DFT results

We ran DFT-PBEsol on AuLuSi (P63mc) and found that its mass density is 11.86 g/cc, its average nearest-neighbor distance is 2.655 Å, its lattice constant a is 4.296 Å, its c-axis lattice parameter is 7.005 Å and its ⟨dNN⟩ (Lu site, 12-fold coordination) is 3.045 Å.
We ran HSE06+D3(BJ) on TiZrHfO6 (P3m1) and found that its formation energy from the elements is -3.17 eV atom⁻¹.
We ran DFT-PBEsol on BiInO2 (P63/mmc) (-3.6% isotropic strain within the (11-20) plane) and found that its frequency of the lowest Γ-point optical mode (negative values denote imaginary frequencies) is 24.08 cm^-1.
We ran MGGAC on Sn3CdTeSSe2 (Amm2) and found that its DOS within ~0.2 eV of EF is 0.069 states/eV per atom.